First-principles data

MgInAlO4 (R3m, rhombohedral), +2% [0001] uniaxial strain, lateral dimensions fixed by PBEsol -> strain energy per atom 3.331 meV/atom, applied uniaxial stress (σ > 0 for tension) 5.092 GPa
zinc-blende BeSe (F-43m, cubic), under biaxial strain of +3% in the (001) plane by PET-OMat-S (machine-learned potential) -> strain energy per atom 12.58 meV/atom, direction-averaged in-plane stress σip (positive for tension) 3.775 GPa
Mg2CdHgTe4 (P3m1, trigonal), under biaxial strain of +2% in the (0001) plane by WC -> strain energy per atom 5.255 meV/atom, direction-averaged in-plane stress σip (positive for tension) 1.283 GPa
SiC (C2/m), -3.6% uniaxial strain along [100] by PBEsol -> strain energy per atom 18.01 meV/atom, applied uniaxial stress (σ > 0 for tension) -14.75 GPa